First-principles data

## ordered Hf$_{0.5}$Zr$_{0.5}$O$_2$ (Pc), N replacing O next to Sc replacing Hf (N$_\text{O}$–Sc$_\text{Hf}$), polar orthorhombic phase, Hf and Zr in alternate (001) planes, charge 0, on the O site with 2 Hf at 2.04 to 2.13 Å and 1 Zr at 2.17 Å, atom: O with 1 N at 1.52 Å, 1 Sc at 2.02 Å and 1 Zr at 2.13 Å, 1.5 Å from the defect
r2SCAN ΔSCF results
remark: such values missed their lab check
O 1s binding energy shift with respect to the corresponding site in the pristine bulk: 1.47 eV
O 1s core-level shift with respect to the site-averaged pristine bulk value: 1.25 eV
initial-state O 1s binding-energy shift with respect to the corresponding site in the pristine crystal: 1.54 eV
screening contribution to the O 1s binding-energy shift with respect to the corresponding site in the pristine crystal: -0.07 eV

## amorphous In-Ga-Zn-O (In:Ga:Zn = 1:4:1), O atom (neighbours Ga at 1.89 Å (which has 4 O), Ga at 1.94 Å (4 O), Ga at 2.00 Å (6 O), Zn at 2.26 Å (5 O)), melt-quench model no. 8, without defects
r2SCAN ΔSCF results
remark: not checked against measurements; a learned potential made the glass
O 1s binding energy relative to the average for oxygen in the defect-free film: 0.20 eV

## non-crystalline In-Zn oxide of metal composition In:Zn = 1:2, O atom (of a hydroxyl; neighbours Zn at 1.95 Å (which has 4 O), Zn at 1.97 Å (4 O), Zn at 2.03 Å (4 O); H at 1.028 Å; 1.03 Å from the defect) at interstitial H (charge +1; as a hydroxyl; nearest metals Zn at 2.3 Å, Zn at 2.4 Å, Zn at 2.6 Å, Zn at 2.6 Å and Zn at 2.6 Å)
LAK ΔSCF on r2SCAN geometries results
remark: a learned potential made the glass; without the cell's charged background, about 0.2 eV higher per unit of positive charge
O 1s binding energy relative to the average for oxygen in the defect-free film: 1.85 eV

## non-crystalline In-Ga oxide of metal composition In:Ga = 1:1, O atom (neighbours Ga at 1.82 Å (which has 4 O), Ga at 1.86 Å (5 O), In at 2.09 Å (5 O)), melt-quench model no. 6, without defects
r2SCAN ΔSCF results
remark: not checked against measurements; a learned potential made the glass
O 1s binding energy relative to the average for oxygen in the defect-free film: 0.45 eV

## hydroxyl-covered hexagonal La$_2$O$_3$(0001) bearing 10.0 OH groups per square nanometer, O atom (in C6H17HfN2O; bonded to H and Hf, and to La of the surface; accepting an H bond from O) of the adsorbed product of the step O-Hf(NEtMe)3* + H2O → O-Hf(NEtMe)2(OH)* + HNEtMe (earlier: Hf(NEtMe)4 binds at O-H and loses NEtMe as HNEtMe), adsorbed at an areal density of 0.83/nm²
PBEsol ΔSCF on r2SCAN+rVV10 geometries results
remark: not checked against measurements; one of several forms of this termination; the surface is metastable, as it has a lower form; the product may have lower forms; a little less sure, as it converged slowly
ΔBE(O 1s) vs. gas-phase H$_2$O (reference O bonded to 2 H): -5.02 eV

## a-HfO$_2$-coated a-Al$_2$O$_3$, O atom (bonded to 1 Al at 1.77 Å and 2 Hf at 2.03 to 2.17 Å; 0.2 Å into the amorphous Al2O3 from the interface) in a stack
HSE06 ΔSCF results
remark: atoms' shifts narrowly missed their lab check; one small model of the interface
core-level shift (CLS) of O 1s from its mean binding energy at interior sites of the amorphous Al$_2$O$_3$: -0.65 eV

## clean, distorted cubic TaN(100) surface, O atom (bonded to C and Ti, and to Ta of the surface; one of 4 alike) of intact adsorbed Ti(OiPr)4, adsorbed at an areal density of 0.65/nm²
r2SCAN ΔSCF on r2SCAN+rVV10 geometries results
remark: not checked against measurements; the thin slab distorts; the surface is metastable, as it has a lower form; the slab is probably too thin, so it may be 0.4 eV off; the hole is probably overscreened in this small cell
core-level O 1s binding-energy shift (relative to O bonded to C and Ti in gaseous Ti(OiPr)4, after adding the adsorbate-free surface's work function): -0.88 eV
final-state (screening) part of the O 1s shift (relative to O bonded to C and Ti in gaseous Ti(OiPr)4, after adding the adsorbate-free surface's work function): -1.79 eV

## nitrided SiO2 on 4H-SiC(11-20), O atom (bonded to 2 Si at 1.59 to 1.74 Å with an angle of 128°; 2.2 Å from the defect's centre; 4.0 Å into the amorphous SiO2 from the interface) at interstitial H (charge -1; 3.5 Å into the amorphous SiO2 from the interface) in a stack
PBEsol ΔSCF on HSE06 geometries results
remark: atoms' shifts narrowly missed their lab check; one small model of the interface
ΔE$_B$(O 1s) referenced to the average line position inside the a-SiO$_2$ layer without the defect: -2.19 eV
initial-state O 1s CLS vs. the mean line of the defect-free a-SiO$_2$ interior: -1.95 eV
final-state contribution to the O 1s core-level shift relative to the mean line inside defect-free amorphous SiO$_2$: -0.24 eV

## amorphous In-Ga-Zn oxide (In:Ga:Zn = 1:3:2), O atom (neighbours Ga at 1.83 Å (which has 4 O), Ga at 1.83 Å (4 O), Zn at 1.92 Å (4 O)), defect-free, quenched sample 8
HSE06 ΔSCF on r2SCAN geometries results
remark: not checked against measurements; a learned potential made the glass
O 1s binding energy relative to the average for oxygen in the defect-free film: 0.17 eV

## layer of (100)-oriented o-Hf$_{0.5}$Zr$_{0.5}$O$_2$ with an amorphous SiO$_2$ underlayer, O atom (bonded to 1 Hf at 1.92 Å and 1 Zr at 1.97 Å with an angle of 118°; 2.6 Å from the defect's centre; 0.4 Å into the orthorhombic Hf0.5Zr0.5O2 from the interface) at an O vacancy (charge -2; 3.0 Å into the orthorhombic Hf0.5Zr0.5O2 from the interface) in a stack
r2SCAN ΔSCF on HSE06 geometries results
remark: atoms' shifts narrowly missed their lab check; one small model of the interface; the alloy is an ordered stand-in
O 1s CLS vs. the same atom with the defect absent: -0.81 eV

## amorphous HfO$_2$ with 6.7 OH groups/nm², O atom (in C9H21O3Ti; bonded to C and Ti; accepting an H bond from O; one of 2 alike) of the adsorbed product of the step O-H* + Ti(OiPr)4 → O-Ti(OiPr)3* + iPrOH, adsorbed at an areal density of 0.84/nm²
HSE06 ΔSCF on r2SCAN+rVV10 geometries results
remark: not checked against measurements; one small patch, and a learned potential made the glass; the product may have lower forms
O 1s CLS relative to the O bonded to C and Ti in gas-phase titanium(IV) isopropoxide, Ti(OiPr)4: -1.01 eV

## a-Al$_2$O$_3$-coated a-SiO$_2$, O atom (bonded to 1 H at 1.05 Å and 2 Al at 1.77 to 1.81 Å; bonded to the added H; 0.6 Å into the amorphous Al2O3 from the interface) at an O vacancy with added H (charge +3; 0.6 Å into the amorphous Al2O3 from the interface) in a stack
HSE06 ΔSCF results
remark: atoms' shifts narrowly missed their lab check; one small model of the interface; includes a wider rearrangement of the stack; atoms move off their sites; the passivant doesn't stay bonded at the defect
O 1s CLS vs. the same atom with the defect absent: 4.34 eV

## monolayer WSe$_2$ capped with amorphous HfO$_2$, O atom (bonded to 3 Hf at 2.03 to 2.18 Å; 2.7 Å from the defect's centre; 6.3 Å into the amorphous HfO2 from the other interface) at interstitial H (charge -1; 6.6 Å into the amorphous HfO2 from the interface) in a stack
PBEsol ΔSCF on HSE06+D3(BJ) geometries results
remark: atoms' shifts narrowly missed their lab check; one small model of the interface; includes a wider rearrangement of the stack
ΔE$_B$(O 1s) referenced to the average line position inside the a-HfO$_2$ layer without the defect: -0.09 eV
initial-state O 1s CLS vs. the mean line of the defect-free a-HfO$_2$ interior: -0.11 eV
final-state contribution to the O 1s core-level shift relative to the mean line inside defect-free amorphous HfO$_2$: 0.02 eV

## amorphous In-Ga-Zn-O (In:Ga:Zn = 5:1:6), O atom (neighbours Zn at 1.92 Å (which has 4 O), Zn at 1.96 Å (4 O), Zn at 2.08 Å (3 O), In at 2.16 Å (6 O); 2.92 Å from the defect) at an O vacancy holding one H (charge -1; as H on metal; the missing O was bonded to 1 In, 1 Ga and 2 Zn; nearest metals Ga at 1.5 Å, Zn at 1.9 Å, In at 2.0 Å, Zn at 2.7 Å and Zn at 2.8 Å)
HSE06 ΔSCF on r2SCAN geometries results
remark: not checked against measurements; a learned potential made the glass; it may ionize in a larger cell; metals trap two of the electrons, and in HSE06 such forms are almost never as stable as charge +1; without the cell's charged background, about 0.2 eV higher per unit of positive charge
O 1s binding energy relative to the average for oxygen in the defect-free film: 0.36 eV

## HfSiO4 (I41/amd), P on Si's site next to interstitial H, charge -2, atom: O with 1 P at 1.60 Å and 2 Hf at 2.16 to 2.34 Å, 1.6 Å from the defect
r2SCAN ΔSCF results
remark: such values missed their lab check
O 1s core-level shift (CLS) referenced to the ideal bulk crystal: -0.29 eV
initial-state term of ΔE$_B$(O 1s) (defective minus perfect crystal): -0.08 eV
ΔE$_B$(O 1s) due to final-state effects (vs. the pristine host): -0.21 eV

## amorphous In-Ga oxide (In:Ga = 1:2), O atom (neighbours Ga at 1.79 Å (which has 4 O), Ga at 1.97 Å (5 O), In at 2.11 Å (6 O)), defect-free, quenched sample 7
HSE06 ΔSCF on r2SCAN geometries results
remark: not checked against measurements; a learned potential made the glass
O 1s binding energy relative to the average for oxygen in the defect-free film: -0.70 eV

## non-crystalline In-Ga oxide of metal composition In:Ga = 3:1, O atom (of a hydroxyl; neighbours Ga at 2.04 Å (which has 5 O), In at 2.17 Å (5 O), In at 2.49 Å (5 O); H at 1.002 Å; 1.0 Å from the defect) at an O vacancy holding two H (charge +2; as one H on metal and a hydroxyl; the missing O was bonded to 3 In and 1 Ga; nearest metals Ga at 2.0 Å, In at 2.1 Å, In at 2.2 Å, In at 2.4 Å and In at 3.6 Å)
r2SCAN ΔSCF results
remark: a learned potential made the glass; without the cell's charged background, about 0.2 eV higher per unit of positive charge
O 1s binding energy relative to the average for oxygen in the defect-free film: 1.31 eV

## low-cristobalite SiO$_2$ (101) facet terminated by single silanols at 4.9/nm², O atom (in C6H15O6Si; bonded to C and Si; accepting an H bond from O; one of 3 alike) of the adsorbed product of the step O-Si(OEt)3* + O3 → O-Si(OEt)2(OCHMe-OOOH)* (earlier: Si(OEt)4 binds at O-H and loses OEt as EtOH), adsorbed at an areal density of 0.61/nm²
r2SCAN ΔSCF on r2SCAN+rVV10 geometries results
remark: not checked against measurements; the product may have lower forms
O 1s CLS (ref. O bonded to C and Si in Si(OEt)4 gas): 0.84 eV
initial-state part of the O 1s shift (relative to O bonded to C and Si in gaseous Si(OEt)4): 1.53 eV
final-state (screening) part of the O 1s shift (relative to O bonded to C and Si in gaseous Si(OEt)4): -0.69 eV

## non-crystalline In-Ga oxide of metal composition In:Ga = 2:1, O atom (of a hydroxyl; neighbours In at 2.21 Å (which has 6 O), In at 2.27 Å (5 O), In at 2.33 Å (5 O); H at 0.973 Å; 0.97 Å from the defect) at interstitial H (charge -1; as a hydroxyl; nearest metals In at 2.6 Å, In at 2.6 Å, In at 2.8 Å, In at 2.9 Å and In at 3.3 Å)
LAK ΔSCF on r2SCAN geometries results
remark: a learned potential made the glass; metals trap two of the electrons, and in HSE06 such forms are almost never as stable as charge +1; without the cell's charged background, about 0.2 eV higher per unit of positive charge
O 1s binding energy relative to the average for oxygen in the defect-free film: 1.61 eV

## amorphous In-Zn oxide (In:Zn = 1:1), O atom (neighbours Zn at 1.95 Å (which has 4 O), Zn at 1.97 Å (4 O), In at 2.09 Å (6 O), In at 2.47 Å (5 O); 2.95 Å from the defect) at an O vacancy holding one H (charge +1; as H on metal; the missing O was bonded to 1 In and 2 Zn; nearest metals Zn at 1.7 Å, Zn at 1.9 Å, In at 2.2 Å, Zn at 3.3 Å and Zn at 3.5 Å)
HSE06 ΔSCF on r2SCAN geometries results
remark: not checked against measurements; a learned potential made the glass; without the cell's charged background, about 0.2 eV higher per unit of positive charge
O 1s binding energy relative to the average for oxygen in the defect-free film: 0.07 eV

## a-ZrO$_2$-coated a-Al$_2$O$_3$, O atom (bonded to 2 Al at 1.80 to 2.07 Å and 1 Zr at 2.07 Å; 3.0 Å from the defect's centre; 0.9 Å into the amorphous Al2O3 from the interface) at interstitial H (charge -1; 3.1 Å into the amorphous Al2O3 from the interface) in a stack
r2SCAN ΔSCF on HSE06 geometries results
remark: atoms' shifts narrowly missed their lab check; one small model of the interface; includes a wider rearrangement of the stack
O 1s CLS vs. the same atom with the defect absent: -0.16 eV

## sandwich of non-crystalline Al$_2$O$_3$ between molybdenum (110) slabs enriched in oxygen by 6.2 atoms per nm², O atom (bonded to 1 Al at 1.78 Å, 2 Mo at 2.02 to 2.15 Å and 1 La at 2.35 Å; bonded to the added La; 1.4 Å outside the electrode's outer plane) at La on Mo's site (0.6 Å outside the electrode's outer plane) in a stack
LAK ΔSCF on r2SCAN geometries results
remark: atoms' shifts narrowly missed their lab check; one small model of the interface; the stack has a lower, rebuilt form
O 1s CLS vs. the same atom with the defect absent: -0.05 eV

## Si(110) slab with every first-layer Si singly terminated by H, O atom (in C5H3F6O2; bonded to H and C; donating an H bond to O) of reacted hexafluoroacetylacetone (enol) (turned into C5H3F6O2 (with H from the slab, on Si)), adsorbed at an areal density of 0.80/nm²
PBEsol ΔSCF on r2SCAN+rVV10 geometries results
remark: not checked against measurements; other products may be lower
oxygen 1s core-level binding-energy shift relative to O bonded to H and C in gaseous Hhfac: -2.04 eV

## amorphous In-Ga-Zn-O (In:Ga:Zn = 3:1:1), O atom (neighbours Zn at 1.96 Å (which has 4 O), Zn at 1.96 Å (4 O), Zn at 1.98 Å (4 O), In at 2.14 Å (6 O); 2.92 Å from the defect) at an O vacancy holding one H (charge -1; as H on metal; the missing O was bonded to 2 In and 2 Zn; nearest metals Zn at 1.7 Å, Zn at 1.9 Å, In at 2.4 Å, Zn at 2.5 Å and Ga at 3.2 Å)
r2SCAN ΔSCF results
remark: not checked against measurements; a learned potential made the glass; it may ionize in a larger cell; metals trap two of the electrons, and in HSE06 such forms are almost never as stable as charge +1; includes a lasting rearrangement of the glass; without the cell's charged background, about 0.2 eV higher per unit of positive charge
O 1s binding energy relative to the average for oxygen in the defect-free film: 0.43 eV